Simulation summary

r²SCAN predicts that Cu1 Sc1 Se2 (R-3m) has a calculated minimum direct energy gap of 1.802 eV. PBEsol+DMFT predicts that Y5ScIr3Pd3 (Imm2) has a largest screened d-shell local moment in the paramagnetic phase of 0.015 μB, a largest unscreened (instantaneous) d-shell local moment of 0.733 μB and a QP mass enhancement of 1.004. r2SCAN+rVV10 predicts that MnGa2BiO8 (Cmmm) has a magnetic moment per atom of 0.17 μ_B/atom. MACE-MPA-0 (machine-learned potential) predicts that NaSeO4 (P-1) has a modulus of rigidity (Hill average) of 14.02 GPa, a VRH Young's modulus of 36.03 GPa, a Poisson's ratio (Voigt–Reuss–Hill average) of 0.284, an isotropic aggregate VP of 3.920 km s⁻¹, a S-wave velocity of the polycrystalline material of 2.152 km s⁻¹ and a ΘD (elastic) of 288.5 K. GGA-PBEsol gives 4H-germanium (uniaxially strained by +2% along [0001]) an E(ε) − E(0) of 3.902 meV/atom and a σ (uniaxial, tension positive) of 2.654 GPa. PET-OMAD-S (machine-learned potential) predicts that Ag2 As2 Ba1 Ca1 (P-3m1) has a formation enthalpy of -0.77 eV atom⁻¹. M06-SX predicts that platinum(II) sulfide (P6_3mc) has a calculated band gap Eg of 0.00 eV. When PtS (tetragonal, B17, P42/mmc) is measured, the optical gap is 0.8 eV (polycrystal). r2SCAN+rVV10 predicts that Cr2 K1 O8 Rb1 Sr1 (R3m) has an electron band mass of 2.90 m_0. revTPSS gives B4 Bi1 P3 (Amm2) a density of states within about 0.2 eV of the Fermi energy of 0.039 states/eV per atom. rVV10 predicts that C3 I3 N3 (R-3c) (pressure: 3 GPa) has a V/N of 18.9 Å^3/atom. rev-vdW-DF2 gives As1 Cu1 S4 (C2/m) a formation enthalpy of -0.03 eV atom⁻¹. HSE predicts that Ba1 La1 O8 P2 (P-3m1) has a calculated band gap Eg of 0.00 eV. GGA-PBEsol predicts that Al1 As1 B3 P3 (Cm) has a formation enthalpy of -0.12 eV atom⁻¹. HSE predicts that lanthanum yttrium oxide (P-6m2) ((0001) plane strained biaxially by +1.6%, remaining dimensions unchanged) has a calculated minimum direct energy gap of 3.512 eV, a mh* (harmonic average over directions) of 1.593 m_0, an E(ε) − E(0) of 6.968 meV/atom and a mean in-plane normal stress in the tension-positive convention of 3.553 GPa. rVV10 predicts that C6H10Cl4N4Pt (P-1) (pressure: 1 GPa) has a calculated band gap Eg of 2.05 eV. HSE12 predicts that scheelite-type samarium arsenate (biaxial ε∥ = -0.8%, (001) plane) has a magnetic moment per atom of 0.83 μ_B/atom. r²SCAN gives Mn1 O8 V3 Zn2 (R-3m) (biaxial ε∥ = -0.75%, (0001) plane) a calculated band gap Eg of 0.00 eV. r2SCAN+D3(BJ)+SOC predicts that C28H10F8Se4 (P2_1/c) (remark: doubtful) has an electron band mass of 4.52 m_0. LDA gives Co1 Cu3 Pt4 (P4/mmm) a magnetic moment per atom of 0.32 μ_B/atom. PET-OMat-S (machine-learned potential) predicts that ordered CdS0.2Se0.8 (I4/m) has a softest optical mode frequency at q = 0 (negative if unstable) of 35.18 cm⁻¹. MS-B86bl gives Ba1 Fe2 La1 O6 (P4/mmm) a density of states within about 0.2 eV of the Fermi energy of 0.314 states/eV per atom, a spin polarization near EF of -29.72 % and a maximum site-projected spin moment of 3.264 μB. GGA-PBEsol gives Fe2 Ni5 W1 (I4/mmm) a S-wave velocity of the polycrystalline material of 3.139 km s⁻¹ and a ΘD (elastic) of 467.3 K. MACE-MPA-0 (machine-learned potential) gives As2 Mo1 Ni9 (P4/mmm) an elastic constant C44 of 64.13 GPa, a Poisson's ratio (Voigt–Reuss–Hill average) of 0.350, an isotropic aggregate VP of 5.316 km s⁻¹, a S-wave velocity of the polycrystalline material of 2.550 km s⁻¹ and a ΘD (elastic) of 375.3 K. r2SCAN+D3(BJ) predicts that C16H12S2 (P2_1) (remark: doubtful: the cell isn't fully relaxed) has a formation enthalpy of -0.06 eV atom⁻¹. LAK gives Mo1 Re1 Te4 (P-6m2) (remark: doubtful: it includes the strain energy of another functional's geometry) a formation enthalpy of 0.03 eV atom⁻¹. PET-OMat-S (machine-learned potential) gives AgCu2Sn4 (R-3m) a V/N of 22.1 Å^3/atom. BEEF-vdW gives Co2 Ni1 Si3 Ti3 (P3m1) (at the lattice parameters of Hf3Co2NiSi3) a density of states within about 0.2 eV of the Fermi energy of 0.524 states/eV per atom. PET-OMat-S (machine-learned potential) gives vanadium dioxide(R) (sheared by +2.25% between the [110] and [001] axes) (remark: doubtful: it relaxed to a cell whose proportions differ from the given one's by over 8%) an E(ε) − E(0) of 1.813 meV/atom and a τ of 2.536 GPa. GGA-PBEsol predicts that Fe3 Mn1 Si4 (R3) (biaxial ε∥ = +1.6%, (0001) plane) has a V/N of 11.2 Å^3/atom. HSE06+D3 gives S4 Se1 Zr1 (P2/m) a V/N of 22.5 Å^3/atom. GGA-PBEsol predicts that Mg1 Pb1 Sn2 Te4 (Cmmm) (remark: without LO-TO splitting) has a highest optical phonon frequency at Γ of 174 cm⁻¹. r²SCAN gives Cd2 Mg1 Se5 Sn2 (R-3m) (R-3m chemical order, 40% hetero-pairs) a theoretical density of 6.037 g/cm3 and a mean NN distance of 2.876 Å.